Simulation summary

At the PBEsol+D3(BJ) level, LaCu₂Al (R3̄m) shows a density of states within about 0.2 eV of the Fermi level of 0.694 states/eV per atom and a mean Fermi velocity of 3.800 10⁵ m/s.